Calculated properties

La2YLuO6 (P3m1) | PBE (remark: doubtful) | shortest distance from Lu to its first shell of neighbours 2.202 Å
LuTiO3Cl (C2/m) | PBE | shortest distance from Lu to its first shell of neighbours 2.135 Å | longest distance from Lu to its first shell of neighbours 2.410 Å
orthorhombic LuCrO3 | PBEsol (remark: not the ground state; doubtful) | shortest distance from Lu to its first shell of neighbours 2.167 Å